Computed values

| Formula | Symmetry | Case | Theory | Result |
|---|---|---|---|---|
| MgBeO2 | P3m1 | - | DFT (LDA) | modulus of rigidity (Hill average) 54.72 GPa; VRH-averaged elastic modulus E 146.9 GPa; c11 220.2 GPa; c12 112.8 GPa; c13 110.6 GPa |
| Hf₃N₅TiZr | #44 | - | PET-OMAD-S (machine-learned potential) | modulus of rigidity (Hill average) 144.5 GPa; VRH-averaged elastic modulus E 362.4 GPa; Poisson's ratio ν_H in the Hill approximation 0.254; isotropic aggregate V_P 6.267 km s⁻¹; aggregate shear-wave velocity V_S 3.599 km s⁻¹; Debye temperature Θ_D from the average sound velocity 533.8 K |
| As₄Cr₄CsK | #12 | - | PET-OMat-S (machine-learned potential) | modulus of rigidity (Hill average) 24.91 GPa; VRH-averaged elastic modulus E 63.66 GPa |
| Al₈Ti₃W | #38 | - | SevenNet-0 (machine-learned potential) | modulus of rigidity (Hill average) 14.52 GPa; VRH-averaged elastic modulus E 41.65 GPa; Poisson's ratio ν_H in the Hill approximation 0.434; isotropic aggregate V_P 5.112 km s⁻¹; aggregate shear-wave velocity V_S 1.745 km s⁻¹; Debye temperature Θ_D from the average sound velocity 235.6 K |
| Bi₂Mg₂Sr | #164 | - | DFT-PBE | modulus of rigidity (Hill average) 21.84 GPa; VRH-averaged elastic modulus E 53.75 GPa; c11 64.77 GPa; c12 20.78 GPa; c13 18.01 GPa |
| N₂OSiZr | #8 | - | MACE-MPA-0 (machine-learned potential) | modulus of rigidity (Hill average) 50.86 GPa; VRH-averaged elastic modulus E 127.7 GPa; Poisson's ratio ν_H in the Hill approximation 0.255; isotropic aggregate V_P 6.494 km s⁻¹; aggregate shear-wave velocity V_S 3.724 km s⁻¹; Debye temperature Θ_D from the average sound velocity 501.7 K |
| ordered Cd₀.₅Hg₀.₅S | #115 | in the unit cell of CdHgSe₂ | Stillinger-Weber (force field) | modulus of rigidity (Hill average) 29.13 GPa; VRH-averaged elastic modulus E 72.05 GPa; c11 87.37 GPa; c12 18.87 GPa; c13 30.23 GPa; c33 76.82 GPa |
| N₂NbZr | #164 | - | PET-MAD-S 1.6 (machine-learned potential) | modulus of rigidity (Hill average) 103.0 GPa; VRH-averaged elastic modulus E 268.5 GPa; frequency of the highest optical mode at Γ in the computed cell 495.0 cm⁻¹; energy relative to the P3m1 ordering 6.569 meV per atom; Poisson's ratio ν_H in the Hill approximation 0.304; isotropic aggregate V_P 6.899 km s⁻¹ |